Computed values

Q: What does optB86b-vdW give for two-layer SnS2 with antiparallel alignment and atomic planes ordered AbC AcB from bottom to top (under -4% biaxial strain, stacking listed bottom to top, anions in uppercase) (remark: not checked against measurements; sensitive to the choice of valence shells)?
A: The interlayer spacing between the facing atomic planes is 3.032 Å.

Q: What does LDA give for an antiparallel MoSe2-on-WSe2 heterobilayer with AbA BaB stacking (anion positions in capital letters, lowest plane first, strained to remove the lattice mismatch) (remark: not checked against measurements)?
A: The interlayer spacing between the facing atomic planes is 3.055 Å, the electrostatic potential step (vacuum above minus below) is -44.8 mV, the interlayer shear mode of rigid layers is 19.3 cm-1 and the interlayer breathing mode of rigid layers is 30.2 cm-1.

Q: What does rev-vdW-DF2 give for two-layer PtSe2 with antiparallel alignment and atomic planes ordered AbC AcB from bottom to top (under -4% biaxial strain, stacking listed bottom to top, anions in uppercase) (remark: not checked against measurements; sensitive to the choice of valence shells)?
A: The interlayer spacing between the facing atomic planes is 2.966 Å.

Q: What does optB86b-vdW give for the AbA BcB stacking state of parallel-aligned bilayer H-MoTe2 (compressive normal stress of 4 GPa across the layers, letters run bottom to top, capital letters denote anions) (remark: not checked against measurements; sensitive to the choice of valence shells)?
A: The interlayer spacing between the facing atomic planes is 3.050 Å.